Calculated properties

trigonal Tl₃MnV₂F₉ (space group P3̄m1, trigonal) | r2SCAN+U | fully spin-polarised energy range at the top of the valence band 0.00 eV | opposite-spin conduction band edge above the CBM 0.04 eV
CaFeF4 (space group C2/c) | r2SCAN+U | fully spin-polarised energy range at the top of the valence band 1.83 eV | opposite-spin conduction band edge above the CBM 0.13 eV
triclinic ZnVF₆ (space group P1̄, triclinic) | r2SCAN+U | fully spin-polarised energy range at the top of the valence band 1.90 eV | opposite-spin conduction band edge above the CBM 0.74 eV
triclinic C₁₂H₃₂Br₂CuO₁₀ (space group P1̄, triclinic) | r2SCAN+rVV10 | fully spin-polarised energy range at the top of the valence band 0.39 eV | opposite-spin conduction band edge above the CBM 3.58 eV
triclinic C₁₂H₂₈N₆NiO₆ (space group P1̄, triclinic) | r2SCAN+rVV10 | fully spin-polarised energy range at the top of the valence band 1.39 eV | opposite-spin conduction band edge above the CBM 0.03 eV
rhombohedral K₄MnF₆ (space group R3̄c, rhombohedral) | r2SCAN+U | fully spin-polarised energy range at the top of the valence band 2.97 eV | opposite-spin conduction band edge above the CBM 0.22 eV
triclinic Co₃Mn₃Nb₂O₁₆ (space group P1, triclinic) | r2SCAN+U | fully spin-polarised energy range at the top of the valence band 0.10 eV | opposite-spin conduction band edge above the CBM 0.08 eV
triclinic CrTa₂F₁₂ (space group P1̄, triclinic) | r2SCAN+U+rVV10 | fully spin-polarised energy range at the top of the valence band 4.90 eV | opposite-spin conduction band edge above the CBM 0.20 eV
monoclinic Tl₃Ce₂YS₆ (space group C2/m, monoclinic) | r2SCAN+rVV10 | fully spin-polarised energy range at the top of the valence band 1.02 eV | opposite-spin conduction band edge above the CBM 0.28 eV
trigonal TlMgNpBr₆ (space group P3̄1c, trigonal) | r2SCAN+U | fully spin-polarised energy range at the top of the valence band 0.87 eV | opposite-spin conduction band edge above the CBM 0.75 eV
monoclinic K₃Ac₂PuS₆ (space group C2/m, monoclinic) | r2SCAN+rVV10 | fully spin-polarised energy range at the top of the valence band 1.51 eV | opposite-spin conduction band edge above the CBM 0.70 eV
monoclinic Na₂Ba₃PaS₆ (space group C2/m, monoclinic) | r2SCAN+rVV10 | fully spin-polarised energy range at the top of the valence band 2.15 eV | opposite-spin conduction band edge above the CBM 0.09 eV
monoclinic Fe₁₀O₁₁F₉ (space group Pm, monoclinic) | r2SCAN+U | fully spin-polarised energy range at the top of the valence band 0.05 eV | opposite-spin conduction band edge above the CBM 1.37 eV
monoclinic Tl₂CaUSe₄ (space group P2/m, monoclinic) | r2SCAN+rVV10 | fully spin-polarised energy range at the top of the valence band 0.33 eV | opposite-spin conduction band edge above the CBM 0.84 eV
monoclinic KTi₂Cl₆ (space group C2/m, monoclinic) | r2SCAN+U+rVV10 | fully spin-polarised energy range at the top of the valence band 2.82 eV | opposite-spin conduction band edge above the CBM 1.55 eV
monoclinic Cs₂PuO₂Br₄ (space group P2₁/c, monoclinic) | r2SCAN+U | fully spin-polarised energy range at the top of the valence band 0.01 eV | opposite-spin conduction band edge above the CBM 0.38 eV